Q: What does r2SCAN+rVV10 give for Au2Na2Te4Th (C2/m)?
A: The electron effective mass is 0.49 m_0.

Task: estimate the DFT (r2SCAN) result for Al13Sr7 (P-3m1).
Answer: Al 3p orbital occupancy per atom 2.5 and normalized first moment of the occupied Al 3p projected density of states about EF -2.45 eV

Q: What does DFT (r2SCAN) give for Cu4P2SbSr (P4/mmm)?
A: The mean atomic volume is 18 Å³/atom.

Task: estimate the DFT (r2SCAN) result for SrNiZn2 (Cmcm).
Answer: width of the photon-energy range with hyperbolic dispersion 0.00 eV and average interband ε₂ between 800 and 2500 nm 30

Q: What does DFT (r2SCAN) give for CFeGe2MnY2 (Cm)?
A: The (ρλ)_max (worst transport axis) is 45.9 ×10⁻¹⁶ Ω m² and the current spin polarization is 37 %.

Q: What does r2SCAN+U give for BaFeHO5P (P212121)?
A: The calculated E_gap is 3.5 eV.

Task: estimate the r2SCAN+SOC result for InSiTe (R-3m).
Answer: r2SCAN+SOC band gap 0.50 eV

Task: estimate the r2SCAN+rVV10 result for C10H9CuN2O8 (P-1).
Answer: distance between the nearest hydrogen and oxygen atoms 0.97 Å, distance between the nearest nitrogen and hydrogen atoms 1.03 Å, distance between the nearest hydrogen and carbon atoms 1.08 Å, distance between the nearest carbon and oxygen atoms 1.22 Å, distance between the nearest nitrogen and carbon atoms 1.33 Å and first-neighbor distance r(C–C) 1.38 Å

Task: estimate the DFT (r2SCAN) result for Au2GaZn (C2/c).
Answer: width of the photon-energy range with hyperbolic dispersion 0.00 eV and average interband ε₂ between 800 and 2500 nm 61

Q: What does DFT (r2SCAN) give for La3N5S2Ta2 (I4/mmm)?
A: The crystal density is 7.77 g/cm^3.

Task: estimate the r2SCAN+rVV10 result for C26H34I2N6Ni (P-1).
Answer: C 2p orbital occupancy per atom 2.9, occupied C 2p band center relative to the valence band maximum -5.78 eV, I 5p orbital occupancy per atom 5.4 and occupied I 5p band center relative to the valence band maximum -1.82 eV

Q: What does DFT (r2SCAN) give for CuNi2Pd5 (I4/mmm)?
A: The Ni 3d orbital occupancy per atom is 8.7, the normalized first moment of the occupied Ni 3d projected density of states about EF is -2.06 eV, the Pd 4d orbital occupancy per atom is 9.4, the normalized first moment of the occupied Pd 4d projected density of states about EF is -2.74 eV, the Cu 3d orbital occupancy per atom is 9.8 and the normalized first moment of the occupied Cu 3d projected density of states about EF is -2.09 eV.